| Formula | Space group | Theory | Frohlich coupling (hole) | Frohlich coupling (electron) |
|---|---|---|---|---|
| ordered Mg₀.₂₅Zn₀.₇₅Se | P-43m | r2SCAN | 1.1 | 0.47 |
| B-tantalum(V) oxide | - | r2SCAN | 4.2 | 3.4 |
| orthorhombic CaGe₂O₅ | - | r2SCAN | 6.3 | 1.3 |
| Ba₂PdHfO₆ | Fm-3m | r2SCAN | 3.1 | 1.4 |
| Mg4Nb2O9 | P-3c1 | r2SCAN | 4.0 | 3.1 |
| rhombohedral aluminum trifluoride | - | r2SCAN | 9.2 | 2.9 |
| stannite AZTS | - | r2SCAN | 0.75 | 0.34 |
| tin(IV) sulfide | Fd-3m | r2SCAN | 1.7 | 1.0 |
| ZnAlON | Pmc2₁ | r2SCAN | 1.8 | 0.93 |
| chalcopyrite cadmium tin diphosphide | - | r2SCAN | 0.20 | 0.099 |
| GaAl4P5 | Imm2 | r2SCAN | 0.38 | 0.26 |
| α-lithia | - | r2SCAN | 4.2 | 1.9 |
| yttrium oxide fluoride | P2₁/c | r2SCAN | 5.5 | 2.4 |
| chalcopyrite copper aluminium diselenide | I-42d | r2SCAN | 0.49 | 0.22 |
| MgGeAs2 | I-42d | r2SCAN | 0.18 | 0.11 |
| ordered InAs₀.₂₅P₀.₇₅ | P-43m | r2SCAN | 0.27 | 0.10 |
| LiAlP₂S₆ | C2/c | r2SCAN | 1.8 | 1.4 |
| cadmium(II) sulfide | P6₃mc | r2SCAN | 1.3 | 0.54 |
| ordered Hf₀.₅Zr₀.₅O₂ | P2₁ | r2SCAN | 3.3 | 3.5 |
| MgZnTeSe | R3m | r2SCAN | 0.84 | 0.42 |
| AgCd₂InS₄ | I-42m | r2SCAN | 0.95 | 0.44 |
| Cu2AlBS4 | I-4 | r2SCAN | 0.54 | 0.33 |
| HfAuIn | F-43m | r2SCAN | 0.23 | 0.13 |
| Cu2CdSiSe4 | Pmn21 | r2SCAN | 0.57 | 0.24 |